First-principles data

When an O atom (bonded to 1 In and 2 Ga; 3.12 Å from the defect) at an O vacancy holding one H (charge -1; as H on metal; the missing O was bonded to 1 In, 1 Ga and 2 Zn; nearest metals Ga at 2.0 Å, In at 2.1 Å, Zn at 2.3 Å, Zn at 2.4 Å and In at 3.6 Å) in amorphous InGaZnO4 is calculated with HSE06 on r2SCAN geometries (remark: such values missed their lab check; a learned potential made the glass; it may ionize in a larger cell; metals trap two of the electrons, and in HSE06 such forms are almost never as stable as charge +1), the nuclear quadrupole coupling constant C_Q of ¹⁷O is 5.61 MHz.